When LiAg3 [Cmmm] is calculated with DFT-LDA, the formation energy is -0.13 eV per atom.

When Li₂CdZnF₆ [R3, No. 146] is calculated with SevenNet-l3i5 (machine-learned potential), the lowest optical phonon at the zone centre (negative if imaginary) is 110.1 cm⁻¹.

We ran Stillinger-Weber (force field) on Zn2SeTe [R3m] (+1.5% biaxial strain in the (0001) plane, other dimensions held) and found that its lowest optical phonon at the zone centre (negative if imaginary) is 75.75 cm⁻¹.

When a 2D sheet of H₂MnO₂ (-1% biaxial strain in its plane) is calculated with HSE, the electron affinity is 1.47 eV.